Computed values

Compound  Case  Functional  Remark  Result
perovskite SrTiO3 with 7 Ca for Sr in 8 formula units  one quasi-random cell, stress-free, space group Pm  DD-PBE0 on r2SCAN+rVV10 geometries  not checked against measurements  computed E_gap 3.85 eV
wurtzite Al0.67Sc0.33N with Ga on 16.7% of the cation sites  (0001) film at -3% biaxial strain, one quasi-random Al24Sc16Ga8N48 cell, lowest unconstrained path found for polarization reversal in 48 formula units  HSE06 on r2SCAN+rVV10 geometries  -  computed E_gap (at the transition state) 4.33 eV